* Zn26GaS27 [F-43m]: r²SCANh formation energy -0.99 eV/atom
* Sc3Mg3Pd2 [P-62m]: r²SCAN formation energy -0.48 eV/atom
* Cd2Tl5 [I4/mmm]: r²SCAN+rVV10 formation energy 0.03 eV/atom
* Th2Au2Sn [P4/mbm]: r²SCAN formation energy -0.74 eV/atom
* Bi2O2Te [I4/mmm]: r²SCANh formation energy -0.92 eV/atom
* schafarzikite (FeSb2O4): r²SCAN+U formation energy -1.51 eV/atom
* Sc6As5S [C2/m]: r²SCAN formation energy -1.71 eV/atom
* ordered Ge0.75Si0.25O2 [P3221]: HSE formation energy -1.99 eV/atom
* BaZnAsF [P4/nmm]: r²SCANh formation energy -2.16 eV/atom
* defect chalcopyrite CdAl2Te4: HSE06+D3 formation energy -0.51 eV/atom
* A15 Zr3Sn: r²SCAN formation energy -0.40 eV/atom
* BiGeTe3 [P-31m]: rev-vdW-DF2 formation energy -0.14 eV/atom